First-principles data

silicon-I, Zn_Si–Fe_i, charge 0, spin 2, about Cs symmetry, nucleus: Si with 4 Si at 2.36 to 2.40 Å and 1 Fe at 2.91 Å, 2.91 Å from the atom with the most spin, mean of 2 alike; r2SCAN on HSE06 geometries (remark: the isotropic part lacks core polarization); isotropic HFCC of ²⁹Si -6.59 MHz; anisotropic ²⁹Si hyperfine constant b (A∥ = a + 2b) -0.50 MHz
180° domain wall parallel to (10-10) in Al0.583Ga0.417N (wurtzite, P6_3mc), IDB* zigzag wall, one random alloy configuration, 216-site supercell; r2SCAN on r2SCAN+rVV10 geometries (remark: not checked against measurements); domain-wall energy 288 mJ/m²; average activation energy per unit wall area for moving a flat domain wall by one step 566 mJ/m²
gas-phase dissociative ionization e⁻ + SiCpCl3 → SiCl3 + Cp⁺ + 2 e⁻; B2GP-PLYP-D3(BJ)//ωB97X-D3(BJ) (remark: not checked against measurements); thermochemical reaction threshold ΔE(0 K) 11.42 eV
a-Al2O3 with OH coverage of 7.2 nm⁻², Si atom (bonded to C and 3 Cl, and to O of the surface) of intact adsorbed Si(nPr)Cl3, adsorbed at an areal density of 0.90/nm²; PBEsol ΔSCF on r2SCAN+rVV10 geometries (remark: its lab check passed, but had no case like this; one small patch, and a learned potential made the glass; the surface is metastable, as it has a lower form; at best metastable, as a reacted form is lower; a bond of the surface opens); Si 2p3/2 XPS binding energy referred to the vacuum level of the surface before adsorption and calibrated to a single measured peak 107.77 eV
a-SiO2 with OH:Si = 1:6 (Si36O75H6 cell), reaction Si-O + H2 → Si-H + H-O of one molecule with one Si-O bond, at the TS for cleavage of one typical Si–O bond (length 1.61 Å, Si–O–Si angle 134°, Si center bound to 4 O, departing O to 2 Si); r2SCAN+rVV10 (remark: the glass is a bond-switching model); imaginary frequency ωi of the unstable mode in an otherwise rigid glass 956 cm-1; Si–O distance for the scissile bond (attacked to departing atom) 1.79 Å; separation between the Si under attack and the incoming molecule's attacking H 1.65 Å; distance of the transferred hydrogen from the incoming molecule's attacking hydrogen 1.15 Å; O(leaving)–H(transferred) distance 1.11 Å
non-crystalline In–Ga–Zn oxide with [In]:[Ga]:[Zn] = 1:1:2, Zn atom (neighbours O at 1.93, 1.94, 1.97 and 2.07 Å; nearest metal Zn at 2.87 Å; 2.25 Å from the defect) at interstitial H (charge +1; as a hydroxyl; nearest metals Zn at 2.2 Å, Zn at 2.5 Å, Zn at 2.5 Å, In at 2.7 Å and Zn at 3.1 Å); LAK ΔSCF on r2SCAN geometries (remark: not checked against measurements; a learned potential made the glass; without the cell's charged background, about 0.2 eV higher per unit of positive charge); Zn 2p core-level shift (CLS) from the mean Zn binding energy in the pristine film -0.19 eV
the reaction Al(C2H5)F* → AlF* + C2H5* on Al-terminated γ-TiAl(110); harmonic transition-state theory on rev-vdW-DF2 (remark: this method missed its lab check on barriers); log10(k1/s⁻¹), forward step, T = 200 °C 7.5; log10(k1/s⁻¹), forward step, T = 300 °C 8.4; log10(k1/s⁻¹), forward step, T = 400 °C 9.1; common logarithm of the rate constant of the back reaction in s⁻¹ per site, at 300 °C and unit coverages 12.3
amorphous In-Ga oxide (In:Ga = 1:2), Ga atom (bonded to 4 O; 2.80 Å from the defect) at interstitial H (charge +1; as a hydroxyl; nearest metals Ga at 2.3 Å, In at 2.5 Å, Ga at 2.7 Å, Ga at 2.8 Å and In at 3.1 Å); LAK on r2SCAN geometries (remark: such values missed their lab check; a learned potential made the glass); ⁷¹Ga quadrupole coupling constant (C_Q) 15.4 MHz
reaction As(OH)2(g) + e⁻ → As(OH)(g) + OH⁻(g); CCSD(T)//ωB97X-D3(BJ) (remark: not checked against measurements); thermochemical reaction threshold ΔE(0 K) 1.74 eV
the product complex of the gas-phase ligand exchange Pt(acac)2 + AlH(CH3)2 → PtH(acac) + Al(acac)(CH3)2, singlet; acac: acetylacetonate; ωB97X-D3(BJ); Al–O separation for the bond created by the reaction 1.85 Å; Al-O MBO (bond formed on reaction) 1.29
gas-phase dissociative ionization e⁻ + W(OMe) → W⁺ + OCH3 + 2 e⁻; B2GP-PLYP-D3(BJ)//ωB97X-D3(BJ) (remark: not checked against measurements; a ground state's spin is unsure); thermochemical reaction threshold ΔE(0 K) 11.76 eV
purple gold in Fm-3m, #225, H_i, another low-energy site, H coordinated by 1 Au and 2 Al, 1.56 Å from the closest ideal Al lattice site; DFT (r2SCAN); q_Bader(H) -0.63 e; QTAIM atomic basin volume of H 6.7 Å^3
bare (111)-oriented iridium surface, O atom (in O2; bonded to O, and to Ir of the surface) of reacted O3 (split into O2 (on Ir) and O (on Ir)), adsorbed at an areal density of 0.98/nm²; r2SCAN ΔSCF on r2SCAN+rVV10 geometries (remark: not checked against measurements; other products may be lower); O 1s binding energy plus the adsorbate-free surface's work function, minus the same level's binding energy for O bonded to O in gas-phase O3 -5.76 eV; initial-state component of the O 1s binding-energy shift with respect to O bonded to one other O in the free O3 molecule (vacuum-referenced by adding the adsorbate-free surface's work function) -0.82 eV; O 1s final-state shift with respect to O bound to O in gas-phase O3 after addition of the adsorbate-free substrate's work function -4.94 eV
elementary step C2H6* → C2H5* + H* on β-Mo2N(001) (Mo/N termination); RPBE//rev-vdW-DF2; transition-state energy referenced to the vapour-phase reactant 1.17 eV
the reaction CH3CHO* → CH3CO* + H* on Ni/Si-terminated NiSi(111); harmonic transition-state theory on optB88-vdW//rev-vdW-DF2 (remark: the same calculation in rev-vdW-DF2 missed its lab check on barriers); log10(k1/s⁻¹), forward step, T = 200 °C 6.0; log10(k1/s⁻¹), forward step, T = 300 °C 7.2; log10(k1/s⁻¹), forward step, T = 400 °C 8.1; common logarithm of the rate constant of the back reaction in s⁻¹ per site, at 300 °C and unit coverages 5.5; log₁₀ of the surface reaction probability per collision from the gas phase at 300 °C 0.0
regular Si-N bond near the interface of Si3N4 on Si(001), 0.5 Å into the Si from interface 1, total charge 0, reaction: Si-N + H2 → Si-H + H-N; HISS + transition-state theory with a kT/h prefactor (remark: one path at one site in one model; not checked against measurements); log10 of the forward rate constant (s⁻¹) from the ZPE-corrected barrier at 125 °C -7.0; log10 of the forward rate constant (s⁻¹) from the ZPE-corrected barrier at 400 °C 1.4; log10 k_−1 (k_−1 in s⁻¹, reverse step, ZPE-corrected) at 125 °C -8.6; log10 k_−1 (k_−1 in s⁻¹, reverse step, ZPE-corrected) at 400 °C 0.4
gaseous FeBr2(CO)4, name: dibromotetracarbonyliron; PBE0-D3(BJ)//ωB97X-D3(BJ) (remark: not checked against measurements); IP_vert 8.76 eV; AIE 8.62 eV; vertical electron affinity EA_v 1.77 eV; adiabatic electron affinity (AEA) 2.49 eV; vertical detachment energy of the anion 3.38 eV
bare TiN(100), N atom (bonded to 2 C and Si, and to Ti of the surface) of intact adsorbed SiMe3(NMe2), coverage 0.86 per nm²; r2SCAN+rVV10; length of the N–C bond 1.48 Å; length of the N–Si bond 1.79 Å; adsorbate–substrate bond distance d(N–Ti) 2.53 Å; vertical distance above the highest heavy atom of the adsorbate-free surface 2.5 Å
reaction HfCpN* → HfN* + (Cp)* on Hf/N-terminated HfN(100); rev-vdW-DF2 (remark: this method puts whole depositions too far uphill; the program warned about an electronic state); surface reaction energy ΔE, each adsorbate in its own cell 0.52 eV
the gas-phase dissociative ionization e⁻ + AlOF2 → AlOF + F⁺ + 2 e⁻; CCSD(T)//ωB97X-D3(BJ) (remark: not checked against measurements); thermochemical reaction threshold ΔE(0 K) 22.26 eV
gaseous Ir(MeCp)(cod), cod: 1,5-cyclooctadiene; PBE0-D3(BJ); electric dipole moment 1.29 D; highest occupied molecular orbital eigenvalue, ε_HOMO -5.58 eV; calculated frontier orbital energy gap 5.38 eV; ZPVE 775.9 kJ mol⁻¹; absolute entropy at 298 K (standard state) 486 J/(mol K); strongest infrared absorption peak, harmonic wavenumber 3008 cm-1
reaction of aqueous [Pb(H2O)6]2+ with Cl- to form [PbCl(H2O)3]+ and 3 H2O; LC-ωPBE-D3(BJ)/SMD//B3LYP-D4 with no outer waters (remark: the same calculation in ωB97M-V/SMD missed its lab check; the method's mean absolute error on like measurements is 8.8 log units); log10 K_assoc at T = 25 °C 11.7
SiH2F2(ads) → SiHF2(ads) + H(ads) on the Rh(111) surface; rev-vdW-DF2 (remark: this method missed its lab check; it probably has a faster way to split; no saddle was found on the path; a reactant or product has no intact minimum); top of the proposed energy profile, with the gas-phase reactant as the zero of energy -0.17 eV
SiH4 adsorbed on the bare (100) facet of Ni, coverage 1.04 per nm², reacted: split into SiH (on Ni) and 3 × H (on Ni), 3 Si-H bonds opened; RPBE; shortest bond from adsorbate Si to surface Ni 2.22 Å
dissociation of gaseous Co(CO)2(NO)(PH3)⁻ into Co(CO)2(PH3) and NO⁻; ωB97M-V//ωB97X-D3(BJ) (remark: not checked against measurements; spin-contaminated); reaction energy for dissociation at 0 K 2.31 eV
gas-phase dissociative electron attachment e⁻ + ZnMe(hmds) → Zn(hmds) + CH3⁻, hmds: bis(trimethylsilyl)amido; PBE0-D3(BJ)//ωB97X-D3(BJ) (remark: not checked against measurements); thermochemical reaction threshold ΔE(0 K) 3.26 eV
gaseous AlCl2, name: aluminium dichloride; ωB97X-D3(BJ); vibrational wavenumber in the harmonic approximation (mode 1 out of 3, lowest first) 150 cm-1; vibrational wavenumber in the harmonic approximation (mode 2 out of 3, lowest first) 472 cm-1; vibrational wavenumber in the harmonic approximation (mode 3 out of 3, lowest first) 583 cm-1
zinc-blende SiGe, B_Ge–V_Si, an ordered alloy, charge +1, atom: Si with 1 B at 2.03 Å and 3 Ge at 2.43 to 2.44 Å, 2.0 Å from the defect; r2SCAN ΔSCF (remark: such values missed their lab check; one k-point can split like atoms by about 0.3 eV; the frozen core may make Si's shifts 10 to 20% too large); Si 2p core-level shift relative to the perfect crystal 0.13 eV; initial-state Si 2p binding-energy shift with respect to the pristine crystal 0.08 eV; final-state contribution to the Si 2p core-level shift relative to the perfect crystal 0.05 eV
CH2CH(ads) → CH2C(ads) + H(ads) on the Mo(111) surface; optB88-vdW//rev-vdW-DF2 (remark: not checked against measurements); surface reaction energy ΔE, each adsorbate in its own cell -0.42 eV
a-InGaZnO4 at a low density of 4.75 g/cm³, Ga atom (bonded to 4 O at 1.79 to 1.86 Å), defect-free, melt-quenched sample 7; r2SCAN with semicore states (remark: such values missed their lab check; a learned potential made the glass); ⁷¹Ga quadrupole coupling constant (C_Q) -9.4 MHz
gaseous ZnF, name: zinc monofluoride; B2GP-PLYP-D3(BJ)//ωB97X-D3(BJ) (remark: not checked against measurements); IP_vert 9.52 eV; AIE 9.43 eV; vertical electron affinity EA_v 1.78 eV; adiabatic electron affinity (AEA) 1.90 eV; vertical detachment energy of the anion 2.10 eV
bare (0001)-oriented ruthenium surface, surface Ru atom (bonded to 9 Ru, and to Hf of the adsorbate; level with the adsorbate-free surface's top heavy atom) beside intact adsorbed HfF4, adsorbed at an areal density of 0.99/nm²; r2SCAN ΔSCF on r2SCAN+rVV10 geometries (remark: its lab check passed, but had no case like this); BE(Ru 3d5/2) relative to the Fermi edge with single-line experimental calibration 279.50 eV; ΔBE(Ru 3d5/2) vs. the substrate peak -0.49 eV; Ru 3d5/2 CLS in the initial-state approximation, relative to the substrate peak -0.54 eV; screening component of the substrate-referenced ruthenium 3d5/2 binding-energy shift 0.05 eV